Computed values

We ran r2SCAN+D3(BJ) on C<sub>4</sub>H<sub>6</sub>N<sub>6</sub>O<sub>3</sub> (C2/c, monoclinic) and found that its calculated E<sub>g</sub>^dir is 2.443 eV.
We ran EAM (force field) on Ta4CoNi (Cccm) and found that its B<sub>0</sub> is 163 GPa.
When the titanium tantalum tin sulfide TiTaSnS<sub>6</sub> (Cm, monoclinic) is calculated with r2SCAN+rVV10, the average DOS within approximately ±0.2 eV of the Fermi level is 0.276 states/eV per atom.
We ran DFT-HSE06 on Cu<sub>2</sub>CdGeS<sub>2</sub>Te<sub>2</sub> (Fmm2, orthorhombic) (+0.75% strain applied along the [001] axis) and found that its V/N is 24 Å³ per atom.